DFT results

Calculations on hexagonal HfSbPS6 (P6322) with r2SCAN+rVV10 yield a density of 4.08 g cm⁻³, a formation energy with respect to competing phases of 218 meV per atom, a cohesive energy of 4.09 eV per atom and a total DOS at the Fermi energy of 0.32 per eV per atom.